According to DFT (PBE), a neutral O vacancy in AuCuO [Cmme] (24-atom cell) has a calculated largest Eg near the Fermi energy of 0.567 eV and a calculated gap between the highest occupied and lowest unoccupied levels of 0.567 eV.
At the PBE0 level, an I dopant on a S site (I_S) (next to 3 Pt) in Pt1 S4 Sn1 [P3̄m1, No. 164] (substituted fraction x = 1/16) shows a calculated largest Eg near the Fermi energy of 1.225 eV, a calculated gap between the highest occupied and lowest unoccupied levels of 0.715 eV, a net spin magnetisation per cell of 0.976 μB and a highest spin moment of any atom of 0.163 μB.